Calculated properties

monoclinic Bi3SbS4Br4 (No. 6) by PBE+D3 (remark: doubtful: it includes the strain energy of another functional's geometry) -> formation energy -0.66 eV/atom
monoclinic InGa2Al3N6 (No. 8), neutral Ga-site vacancy (V_{Ga}) (site 1 of 2), 36-atom cell by DFT (LDA) -> net spin moment of the cell 3 μB, largest spin moment on one atom 0.673 μB
YAl4N5 (C2/m), (100) surface, 17.4 Å film by DFT (LDA) -> work function 5.32 eV
(110) tetragonal PbBi surface (No. 123), 7.5 Å film by DFT-PBE -> mean distance to the nearest neighbour 3.438 Å, distance between the film's outermost nuclei 4.828 Å, shortest distance between two atoms 3.404 Å
NaCl-type scandium bismuthide by vdW-DF-cx -> volume 26.4 Å³/atom
PtNiAl2 (Pmmm), (110) surface, 8.5 Å film by MACE-MPA-0 (machine-learned potential) -> surface energy 1.22 J/m2
rhombohedral carbon (C) (No. 166), nanosheet, 3 layers by r2SCAN+rVV10 -> cleavage energy 0.37 J/m2
orthorhombic ordered Sc0.75Al0.25N (No. 47) by PET-OMAD-S (machine-learned potential) -> volume 10.5 Å³/atom
(0001) hcp cadmium surface, 5.6 Å film by SCAN (remark: doubtful: it includes the strain energy of another functional's geometry) -> surface energy 0.33 J/m2; vs lab value: Cd (phase not stated): mean surface energy = 0.675 J/m² (563 to 573 K)
rhombohedral ordered In0.5Ga0.5AlO3 (No. 146), Pb on the Al site (Pb_{Al}) (site 2 of 2), 1 in 8 by PET-OMat-S (machine-learned potential) -> substitution energy 6.82 eV
rhombohedral AuAg (No. 166), Zn on the Au site (Zn_{Au}), 25% Zn by rSCAN -> density of states within about 0.4 eV of the Fermi level 0.283 states/eV per atom
Zr4Ti4N5 (P-4m2), Pb substituting for Ti (site 1 of 2), 1 in 8 by MACE-MPA-0 (machine-learned potential) -> substitution energy 2.10 eV